First-principles data

Within HSE06, NaLi$_{4}$Mg(BO$_{3}$)(CO$_{3}$)$_{2}$ (Pm, #6) (no spin) is found to have a calculated direct gap E$_{g}$^dir of 6.15 eV and a density ρ of 2.36 g cm⁻³. HgGeTeO$_{6}$ (P312, #149) was studied in r²SCANh, where its calculated direct gap E$_{g}$^dir equals 3.08 eV, its density ρ equals 7.48 g cm⁻³ and its decomposition energy (negative if stable) equals -19 meV/atom.